Computed values

## scheelite-type MoSrO4, substitutional iridium impurity at the strontium site (Ir(Sr)), 1 out of 4
GGA-PBEsol results
M_tot per cell: 1 μB
maximum spin magnetic moment on a single atom: 0.521 μB

## K3Ba6BiSb2O3 (space group C2/m)
HSE results
calculated electronic band gap: 0.8 eV